TiGe2O6 [Pmn21, orthorhombic] | DD-r2SCANH with spin-orbit coupling | DD-r2SCANH minimum direct gap minus fundamental gap 0.00 eV